## cubic HfC (hafnium carbide) in Fm3̄m, B trapped at a vacancy of C
r²SCAN+rVV10 on rescaled r²SCAN geometries results
remark: not checked against measurements
log₁₀(N_vac/N_host) for a trapped B fraction of 0.5 at T = 100 °C: -40.5
log₁₀(N_vac/N_host) for a trapped B fraction of 0.5 at T = 400 °C: -22.2
log₁₀(N_vac/N_host) for a trapped B fraction of 0.5 at T = 800 °C: -13.8

## one additional F atom incorporated in an amorphous TaN matrix, mean over cells, without zero-point energy
RPBE on rescaled r²SCAN geometries results
remark: not checked against measurements; a most stable site has a host atom moved to another place, and a lower one may have been missed; an unconverged hop may be higher; leaves out a cell with no converged saddle; for H in metallic glasses such barriers are mostly above the measured ones; a learned potential made the glass
E_a for diffusion: 2.92 eV